CH₃F surface species on C54-TiSi₂(131) with Si and Ti in the outermost layer (axis lengths a < b < c) by r2SCAN+rVV10//rev-vdW-DF2 (remark: the same calculation in rev-vdW-DF2 missed its lab check on binding energies) -> harmonic Gibbs free energy of adsorption at 10 Pa and 200 °C 0.18 eV, harmonic Gibbs free energy of adsorption at 10 Pa and 300 °C 0.39 eV, harmonic Gibbs free energy of adsorption at 10 Pa and 400 °C 0.60 eV
C2H2 adsorbed on Rh(100) by optB88-vdW//rev-vdW-DF2 (remark: the same calculation in rev-vdW-DF2 missed its lab check on binding energies) -> harmonic Gibbs free energy of adsorption at 10 Pa and 200 °C -1.97 eV, harmonic Gibbs free energy of adsorption at 10 Pa and 300 °C -1.71 eV, harmonic Gibbs free energy of adsorption at 10 Pa and 400 °C -1.46 eV